crystal; system; functional; remark; result
polar Pca2₁ phase of HfO2 with 12.5 cat.% Ti; film orientation (111), 0% biaxial strain, Hf28Ti4O64 simulation cell, one quasi-random structure; r2SCAN+rVV10; -; "mean Born dynamical charge of Ti 5.23 e; mean Born dynamical charge of Hf 5.26 e; mean Born dynamical charge of O -2.63 e"
monoclinic P21/c HfO2 doped with 6.25% Ti on the cation sites; εxx = εyy = +1% referred to the polar phase's (111) plane, this phase's own lowest-energy orientation, one SQS realization, Hf30Ti2O64; r2SCAN+rVV10; the monoclinic phase is strongly distorted; "mean Born dynamical charge of Ti 5.22 e; mean Born dynamical charge of Hf 5.25 e; mean Born dynamical charge of O -2.63 e"
monoclinic (P21/c) Hf0.5Zr0.5O2 with Ti on 6.25% of the cation sites; clamped to the polar phase's (001) plane at +1% biaxial strain, in its own lowest orientation, one quasi-random Hf15Zr15Ti2O64 cell; r2SCAN+rVV10; -; "mean Born dynamical charge of Ti 5.08 e; mean Born dynamical charge of Hf 5.20 e; mean Born dynamical charge of Zr 5.27 e; mean Born dynamical charge of O -2.61 e"
P42/nmc tetragonal ZrO2 containing 6.25% titanium on the metal sites; εxx = εyy = -3% referred to the polar phase's (111) plane, this phase's own lowest-energy orientation, one SQS realization, Zr30Ti2O64; r2SCAN+rVV10; the tetragonal cell is distorted, and is tetragonal only on average; "mean Born dynamical charge of Ti 5.18 e; mean Born dynamical charge of Zr 5.32 e; mean Born dynamical charge of O -2.66 e"
monoclinic P21/c ZrO2 doped with 12.5% Ti on the cation sites; εxx = εyy = 0% referred to the polar phase's (111) plane, this phase's own lowest-energy orientation, one SQS realization, Zr28Ti4O64; r2SCAN+rVV10; the monoclinic phase is strongly distorted; "mean Born dynamical charge of Ti 5.40 e; mean Born dynamical charge of Zr 5.41 e; mean Born dynamical charge of O -2.70 e"
monoclinic (P21/c) Hf0.5Zr0.5O2 with Ti on 12.5% of the cation sites; clamped to the polar phase's (001) plane at +2% biaxial strain, in its own lowest orientation, one quasi-random Hf14Zr14Ti4O64 cell; r2SCAN+rVV10; -; "mean Born dynamical charge of Ti 5.16 e; mean Born dynamical charge of Hf 5.23 e; mean Born dynamical charge of Zr 5.30 e; mean Born dynamical charge of O -2.63 e"
monoclinic (P21/c) ZrO2 with Ti on 25% of the cation sites; stress-free, one quasi-random Zr24Ti8O64 cell; r2SCAN+rVV10; -; "mean Born dynamical charge of Ti 5.17 e; mean Born dynamical charge of Zr 5.40 e; mean Born dynamical charge of O -2.67 e"
tetragonal (P42/nmc) HfO2 with Ti on 6.25% of the cation sites; stress-free, one quasi-random Hf30Ti2O64 cell; r2SCAN+rVV10; "the tetragonal cell is distorted, and is tetragonal only on average; the cell is held, and may deform if free"; "mean Born dynamical charge of Ti 5.04 e; mean Born dynamical charge of Hf 5.27 e; mean Born dynamical charge of O -2.63 e"
P42/nmc tetragonal ZrO2 containing 12.5% titanium on the metal sites; cell and ions relaxed to zero stress, single Zr28Ti4O64 SQS cell; r2SCAN+rVV10; -; "mean Born dynamical charge of Ti 5.30 e; mean Born dynamical charge of Zr 5.47 e; mean Born dynamical charge of O -2.72 e"
monoclinic P21/c HfO2 doped with 3.12% Ti on the cation sites; cell and ions relaxed to zero stress, single Hf31TiO64 SQS cell; r2SCAN+rVV10; -; "mean Born dynamical charge of Ti 5.08 e; mean Born dynamical charge of Hf 5.15 e; mean Born dynamical charge of O -2.57 e"